PBEsol predicts that CdAu3P6 (C2) has a formation enthalpy of -0.1 eV per atom.

PBE gives a neutral Ca vacancy in CaCuF4 (I4/mcm) (24-atom cell) a total spin moment per cell of 2 Bohr magnetons and a maximum site-projected spin moment of 0.358 Bohr magnetons.

RPBE predicts that a (0001)-oriented Ir2Co surface (P-3m1) (film thickness 19.1 Å) has a mean density of states in a window of roughly ±0.2 eV centred on E_F of 1.250 states/eV per atom, a spin polarization P close to the Fermi level of -13.35 % and a maximum site-projected spin moment of 1.609 Bohr magnetons.

PBEsol gives the (010) surface of Ca2GaSb (Amm2) (6.9 Å film) a nearest-neighbor distance averaged over all atoms of 2.909 Å, a slab thickness between the outermost nuclei of 4.764 Å and a minimum distance between any two atoms of 2.698 Å.

PBEsol gives VGaBa2O6 (Fm-3m) a length of lattice vector a of 7.883 Å, a calculated density of 6.661 g cm⁻³, a nearest-neighbor distance averaged over all atoms of 2.095 Å and an average nearest-neighbor distance around Ba (CN = 12) of 2.788 Å.

PBE gives a tellurium-on-antimony substitution in Ga4Sb3P (P-43m) (dopant: Te, 8.33%) (remark: doubtful) a mean density of states in a window of roughly ±0.4 eV centred on E_F of 0.128 states/eV per atom.

PBE gives the (010) surface of Al2PAs (Cm) (6.0 Å film) a nearest-neighbor distance averaged over all atoms of 2.389 Å, a slab thickness between the outermost nuclei of 4.500 Å and a minimum distance between any two atoms of 2.338 Å.

PW91 gives a (100)-oriented tetragonal HfO2 surface (film thickness 9.0 Å) an electron affinity of 1.8 eV. As measured, HfO2 (phase not stated) has an electron affinity of 2.7 eV.

RPBE+U gives a titanium-on-indium substitution in tetragonal InLiO2 (dopant: Ti, 25%) a total spin moment per cell of 1 Bohr magnetons and a maximum site-projected spin moment of 0.921 Bohr magnetons.

PBEsol predicts that the (100) surface of CaMnO3 (Pnma) (7.9 Å film) (remark: not the ground state) has a nearest-neighbor distance averaged over all atoms of 1.914 Å, a slab thickness between the outermost nuclei of 7.204 Å and a minimum distance between any two atoms of 1.714 Å.

PBEsol gives a thin film exposing the (110) face of LaAg2Mg (film thickness ~10 Å, plane indexed on the ordered lattice, Pb replacing the outermost La atoms) a mean density of states in a window of roughly ±0.2 eV centred on E_F of 0.325 states/eV per atom.

PBE predicts that the (0001) surface of ScHf3 (P63/mmc) (10.1 Å film) has a surface energy per unit area of 1.6 J/m2.